{"compound": "PbSn2O3", "space_group": "P4/nmm", "system": "Bi dopant on a Sn site (Bi_Sn) (site 2 of 2), site fraction 1/8", "method": "rev-vdW-DF2", "cell length a [Å]": 3.896, "lattice parameter c [Å]": 14.48, "mean distance between the dopant and its 4 nearest neighbours [Å]": 2.284, "volumetric strain based on volume per atom [%]": -2.887}
{"compound": "InGaAlSb3", "space_group": "Pmm2", "system": "Si dopant on a Sb site (Si_Sb) (site 4 of 6), site fraction 1/12", "method": "PBEsol", "cell length a [Å]": 4.387, "b [Å]": 4.396, "lattice parameter c [Å]": 18.74, "mean distance between the dopant and its 4 nearest neighbours [Å]": 2.467, "volumetric strain based on volume per atom [%]": -2.111}